DFT results

| Formula | Symmetry | System | Method | Computed Eg [eV] |
|---|---|---|---|---|
| BaLuIn2 | P4/mmm | - | HSE06 | 0.00 |
| TiReSeTe3 | P3m1 | on the lattice of TiZrSeTe3 | r2SCAN | 0.00 |